Computed values

formula	case	method	remark	result
Sn-site C in free-standing 1T-SnS₂ single layer	-	HSE06	such sites, shapes and spins missed their lab check	μ_spin, net, at charge 0 0.0 Bohr magnetons; nearest-neighbor C–S distance in charge state 0 1.72 angstrom; Bader partial charge on the C atom, cell charge 0 -0.47 e; μ_spin, net, at charge -1 1 Bohr magnetons; nearest-neighbor C–S distance in charge state -1 1.72 angstrom; Bader partial charge on the C atom, cell charge -1 -0.48 e
missing O atom with N added, near the boundary of amorphous Al₂O₃ on amorphous InGaZnO₄	0.4 Å into the a-Al₂O₃ from interface 2	HSE06	one site in one model	total spin moment in charge state +1 0.00 Bohr magnetons; nearest-neighbor distance of the N atom, to O, charge state +1 1.49 angstrom; IAO partial charge on N (charge state +1) -0.64 e
O-centered Hf₂O dangling bond near the monolayer WSe₂–amorphous HfO₂ interface after H addition	1.1 Å into the a-HfO₂ from interface 1	HSE06+D3(BJ)	one site in one model	total spin moment in charge state 0 0.00 Bohr magnetons
substitutional OH on the Se site in freestanding single-layer 1T-HfSe₂	-	HSE06	such sites, shapes and spins missed their lab check	μ_spin, net, at charge +1 0.0 Bohr magnetons; μ_spin, net, at charge -1 0.0 Bohr magnetons
boron atom replacing selenium in a free-standing InSe monolayer	-	HSE06	such sites, shapes and spins missed their lab check	μ_spin, net, at charge +2 1 Bohr magnetons; nearest-neighbor B–In distance in charge state +2 2.24 angstrom; Bader partial charge on the B atom, cell charge +2 -0.76 e; μ_spin, net, at charge +1 0.0 Bohr magnetons; nearest-neighbor B–In distance in charge state +1 2.21 angstrom; Bader partial charge on the B atom, cell charge +1 -0.77 e
an N dangling bond (backed by two Si) near the interface of Si3N4 on the polar faces of Al0.25Ga0.75N	3.3 Å into the amorphous Si3N4 from interface 1, the metal face, (0001), of Al0.25Ga0.75N against Si3N4	HSE06	one site in one model	total spin moment in charge state +1 0.00 Bohr magnetons; shortest bond length of the N atom, to N, charge state +1 1.606 angstrom; IAO partial charge on N (charge state +1) -0.79 e
Sn_ad on free-standing ML 2H-MoS₂	-	HSE06	such sites, shapes and spins missed their lab check	μ_spin, net, at charge +2 0.0 Bohr magnetons; nearest-neighbor Sn–S distance in charge state +2 2.64 angstrom; Δz of Sn above the outermost atomic plane (q = +2) 1.85 angstrom; Bader partial charge on the Sn atom, cell charge +2 1.25 e; μ_spin, net, at charge +1 1 Bohr magnetons; nearest-neighbor Sn–S distance in charge state +1 2.69 angstrom
Os on Mo's site in free-standing monolayer 2H-MoSe2	-	HSE06	such sites, shapes and spins missed their lab check	μ_spin, net, at charge 0 0.0 Bohr magnetons; nearest-neighbor Os–Se distance in charge state 0 2.42 angstrom; Bader partial charge on the Os atom, cell charge 0 0.26 e; nearest-neighbor Os–Se distance in charge state -1 2.42 angstrom; Bader partial charge on the Os atom, cell charge -1 0.29 e